First-principles data

crystal, symmetry, system, functional, remark, surface energy per unit area [J/m²]
(0001) SnO2 surface, P3_121, 10.4 Å thick layer, RPBE, doubtful: it includes the strain energy of another functional's geometry, 0.74
MnSe2, Pa-3, "(001) surface, 11.6 Å film", LDA, not the ground state; doubtful: it includes the strain energy of another functional's geometry, 0.96
(001) MnP-type PtSi surface, -, 11.8 Å thick layer, PBEsol, -, 1.72
(0001) corundum-type In2O3 surface, -, 4.8 Å thick layer, PBE+D3, -, 1.37
(101) Rh2SrGe2 surface, I4/mmm, 7.9 Å thick layer, PET-OMat-S (machine-learned potential), -, 1.12
(001) epsilon-FeSi surface, P2_13, 6.6 Å thick layer, MACE-MPA-0 (machine-learned potential), -, 2.13
(110) chalcopyrite CdGeAs2 surface, I-42d, 12.6 Å thick layer, PBEsol, -, 0.57
(100) WTaGe2Si2 surface, C2/m, 4.1 Å thick layer, PBE, -, 1.58
(010) Cd2MgTe3 surface, Imm2, 13.7 Å thick layer, PET-OMAD-S (machine-learned potential), -, 0.25
(001) HfNb2O6 surface, P4_2/mnm, 13.4 Å thick layer, SevenNet-0 (machine-learned potential), -, 1.03
(111) B32 ZnLi surface, -, 10.7 Å thick layer, revPBE, doubtful: it includes the strain energy of another functional's geometry, 0.79
(010) SnS surface, Pnma, 4.0 Å thick layer, MACE-MPA-0 (machine-learned potential), -, 0.20
Pb2ZrTiO6, Amm2, "(010) surface, 16.1 Å film", LDA, doubtful: it includes the strain energy of another functional's geometry, 1.04
galena (PbS), Fm-3m, "(001) facet, 9.0 Å thick layer", WC, doubtful: it includes the strain energy of another functional's geometry, 0.37
(001) AlScO3 perovskite surface, Pnma, 5.0 Å thick layer, PET-OMAD-S (machine-learned potential), -, 1.75
Rh, Fm-3m, "(111) surface, 6.6 Å film", PET-MAD-S 1.6 (machine-learned potential), -, 2.26